DFT results

compound, system, functional, spin population ρ_s(Mo)
[MoO(NO₃)(OH)₂(H₂O)₂](aq), "distorted octahedral, doublet, ligand bound by 1 O; ligand, in any protonation state: nitrate", ωB97M-V/SMD//B3LYP-D4 with no outer waters, 0.99
[MoO(SO₄)(OH)(H₂O)₃](aq), "distorted octahedral, doublet, ligand bound by 1 sulfuryl O; ligand, in any protonation state: sulfate", ωB97M-V/SMD//B3LYP-D4 with no outer waters, 0.98